Calculated properties

Crystal	Symmetry	Case	Method	Remark	Result
monoclinic Cr5S8	C2/m	substitutional P on the S site (PS) (site 2 of 3), on 1 of 16 sublattice sites	HSE06	not the ground state	electronic DOS in a window of about ±0.4 eV centered on the Fermi energy 0.117 states/eV per atom; electron spin polarization in an energy window around EF 64.39 %; net spin magnetization integrated over the cell 27.01 μB; maximum local spin moment 3.018 μB
SrMgGa4	-	(10-10) film, about 12 Å thick (on the ordered crystal's own axes), with In for the outermost Ga	PBEsol	-	mean distance to the closest neighbouring atom 2.855 Å; geometric thickness (center to center of the outermost atoms) 10.93 Å; minimum distance d_min from a substitution site to any atom in the rest of the slab 2.842 Å
Ag2GeTe3	Cmc21	(010) surface, 7.6 Å film	HSE06	-	calculated lowest direct bandgap 1.430 eV
tetragonal NbCoAl5	P4/mmm	substitutional Ir on the Co site (IrCo), on 1 of 4 sublattice sites	MS-B86bl	-	electronic DOS in a window of about ±0.4 eV centered on the Fermi energy 0.477 states/eV per atom
monoclinic K2Na2ThO4	C2/m	(001) surface, 7.1 Å thick	MACE-MPA-0 (machine-learned potential)	-	specific surface energy 0.23 J/m^2
tetragonal ZrPd14Sn	P4/mmm	neutral interstitial O atom (O(i)), supercell size: 32 atoms	r2SCAN	-	electronic DOS in a window of about ±0.4 eV centered on the Fermi energy 0.874 states/eV per atom
cubic Mg3Gd	Fm-3m	-	optB86b-vdW+U+SOC	not the ground state	magnetic moment per atom 1.84 μ_B/atom
monoclinic CoMnS3	P21/m	(100) surface, 11.3 Å thick	r2SCAN	doubtful	vacuum work function 5.60 eV
triclinic Pd4NiPt	P1	-	EAM (force field)	-	volume 14.2 A^3/atom
hexagonal Ta2NbVN4	P-6m2	-	PBEsol	-	lowest optical phonon frequency at Γ (imaginary shown as negative) 105.7 cm⁻¹
tetragonal Zr5RuCo4	P4/mmm	(110) surface, 4.5 Å thick	r2SCAN	-	specific surface energy 1.91 J/m^2
rhombohedral BaSrPBr	R3m	-	r2SCAN	-	calculated lowest direct bandgap 1.720 eV
orthorhombic cesium tin fluoride (CsSnF3)	Pnma	(010) surface, 4.5 Å thick	r2SCAN	-	electron affinity 0.95 eV
rhombohedral LaYAsSb	R3m	(11-20) surface, 8.6 Å thick	AM05	-	electronic DOS in a window of about ±0.2 eV centered on the Fermi energy 0.204 states/eV per atom
FeSi-type PdAl	-	substitutional Nb on the Al site (NbAl), on 1 of 16 sublattice sites	r2SCAN-L	doubtful: it includes the strain energy of another functional's geometry	ΔE_sub 1.69 eV
Ti2Pt2NiCuAl2	P-4m2	Ga substituting for Cu, 1 in 4	r2SCAN+rVV10	doubtful: it includes the strain energy of another functional's geometry	ΔE_sub 0.31 eV